Compound  Space group  Method  on-site magnetic moment m_Mn [μ_B]
C18H20B2F6MnN12Sb  P-1  r2SCAN+rVV10  1.61